Simulation summary

harmonic transition-state theory on r²SCAN+rVV10//rev-vdW-DF2 gives the reaction Si(CH3)2(N(CH3)2)* → Si(CH3)(N(CH3)2)* + CH3* on Mo(110) (remark: the same calculation in rev-vdW-DF2 missed its lab check on barriers) a log10 of the forward rate constant in s⁻¹ (200 °C) of 6.9, a log10 of the forward rate constant in s⁻¹ (300 °C) of 8.0, a log10 of the forward rate constant in s⁻¹ (400 °C) of 8.7 and a log10 of the backward rate constant in s⁻¹ (300 °C, per site at unit coverages) of 2.9.
harmonic transition-state theory on r²SCAN+rVV10//rev-vdW-DF2 predicts that the dissociation of adsorbed Al(CH$_{3}$)F$_{2}$ into adsorbed Al(CH$_{3}$)F and F on Ru(0001) (remark: the same calculation in rev-vdW-DF2 missed its lab check on barriers) has a log10 of the forward rate constant in s⁻¹ (200 °C) of 2.9, a log10 of the forward rate constant in s⁻¹ (300 °C) of 4.8, a log10 of the forward rate constant in s⁻¹ (400 °C) of 6.1, a log10 of the backward rate constant in s⁻¹ (300 °C, per site at unit coverages) of 10.5 and a log10 of the reaction probability per collision from the gas (300 °C) of 0.0.